Simulation summary

hexagonal CdSe (6 GPa) was studied in DFT (LDA), where its lattice parameter along the a axis equals 4.130 Å, its c lattice constant equals 6.774 Å, its crystallographic density Dx equals 6.353 g/cc, its ⟨dNN⟩ equals 2.532 Å, its minimum first-shell coordination distance d_min of Se equals 2.532 Å and its d_max from Se to its first coordination shell equals 2.534 Å. In the lab, CdSe (P63mc) at ambient pressure shows a = 4.299, c = 7.015 Å (300 K). In the lab, CdSe (wurtzite, P63mc) at ambient pressure shows a density of 5.6738 g/cm³ (298 K, X-ray density).

Mg2AsI in R3m was studied in DFT-PBE, where its atomic volume equals 33.1 A^3/atom.

Hf2SiN4 in I-42d was studied in PBE0@PBE, where its calculated band gap equals 3.45 eV.

Within DFT-PBEsol, BaSi in Cmcm (remark: doubtful) is found to have an average electron speed at the Fermi level of 3.067 10⁵ m/s.